Simulation summary

AlAs$_4$Ga$_3$ [Pmm2, orthorhombic]
functional: PBE
lowest optical phonon at the zone centre (negative if imaginary): 71.98 cm⁻¹

LuScO2Br2 [P4mm]
functional: PBE+D3(BJ)
lowest optical phonon at the zone centre (negative if imaginary): 36.17 cm⁻¹
mean electronic relative permittivity: 4.562
long-wavelength refractive index (mean over directions): 2.136
birefringence (extraordinary less ordinary index): -0.222

HfS$_8$Zr$_3$ [Cmmm, orthorhombic]
functional: MACE-MPA-0 (machine-learned potential)
remark: doubtful: it relaxed to a cell whose proportions differ from the given one's by over 8%
lowest optical phonon at the zone centre (negative if imaginary): -110.4 cm⁻¹

Al2NP [P3m1], -2.4% uniaxial strain along [1-100]
functional: PET-OMAD-S (machine-learned potential)
lowest optical phonon at the zone centre (negative if imaginary): 142.3 cm⁻¹

GeSi$_2$Sn [Pmm2, orthorhombic], +2% biaxial strain parallel to (001)
functional: GFN1-xTB (tight binding)
lowest optical phonon at the zone centre (negative if imaginary): 62.14 cm⁻¹

Sr2HfSnO6 [I4/m]
functional: LDA
lowest optical phonon at the zone centre (negative if imaginary): -77.67 cm⁻¹

Ge$_3$Si [P6$_3$mc, hexagonal], +4.5% shear deformation between [0001] and [1$\bar{1}$00]
functional: GFN1-xTB (tight binding)
lowest optical phonon at the zone centre (negative if imaginary): 43.44 cm⁻¹

Ge$_3$LaPd$_2$ [P6/mmm, hexagonal]
functional: PET-OMat-S (machine-learned potential)
lowest optical phonon at the zone centre (negative if imaginary): -31.08 cm⁻¹

chalcopyrite magnesium silicon arsenide
functional: r²SCAN
lowest optical phonon at the zone centre (negative if imaginary): 85.98 cm⁻¹

Ge$_6$PbSi$_5$ [C2, monoclinic]
functional: r²SCAN
lowest optical phonon at the zone centre (negative if imaginary): 65.17 cm⁻¹

MoSSe [P$\bar{6}$m2, hexagonal]
functional: GFN1-xTB (tight binding)
remark: doubtful: it relaxed to a cell whose proportions differ from the given one's by over 8%
lowest optical phonon at the zone centre (negative if imaginary): 19.42 cm⁻¹

Hg$_4$S$_3$Se [P3m1, trigonal]
functional: SevenNet-l3i5 (machine-learned potential)
lowest optical phonon at the zone centre (negative if imaginary): 19.95 cm⁻¹